Simulation summary

| Formula | Symmetry | System | Functional | Result | measured |
|---|---|---|---|---|---|
| (110)-oriented fcc silver surface | - | 4.4 Å thick film | DFT (PBEsol) | WF 4.38 eV | work function = 4.52 eV (single crystal, (110) face, photoelectric) |
| trigonal CoFeNi | #156 | - | DFT (PBE) | density of states within about 0.4 eV of the Fermi energy 1.208 states/eV per atom; near-E_F spin polarization -48.54 %; max. atomic spin moment m_s 2.411 μ_B | - |